Calculated properties

r2SCAN predicts that β-phase Ga₂O₃ (C2/m) at a doping level of 1.6×10²¹ cm⁻³ (H substituting for 2.78% of the O atoms) (periodic array of neutral dopants, site beside 3 Ga (1 of them tetrahedral), at the undoped r2SCAN lattice, site symmetry m) (remark: not checked against measurements; another form is close in energy, and other methods may prefer it) has a lattice strain along a if the cell were freed of 0.213 %, a lattice strain along b if the cell were freed of 0.413 %, a lattice strain normal to a and b if the cell were freed of 0.350 %, a Δa/a per unit doping concentration of 2.05 Å³ and a calculated lattice-strain contribution to the doping-induced band gap change of -0.077 eV. r2SCAN gives β-phase Ga₂O₃ (C2/m) at a doping level of 1.6×10²¹ cm⁻³ (Sb substituting for 4.17% of the Ga atoms) (periodic array of neutral dopants, site beside 6 O, at the undoped r2SCAN lattice, site symmetry m) (remark: not checked against measurements; another form is close in energy, and other methods may prefer it) a lattice strain along a if the cell were freed of 0.726 %, a lattice strain along b if the cell were freed of 0.988 %, a lattice strain normal to a and b if the cell were freed of 0.509 %, a Δa/a per unit doping concentration of 4.67 Å³ and a calculated lattice-strain contribution to the doping-induced band gap change of -0.176 eV.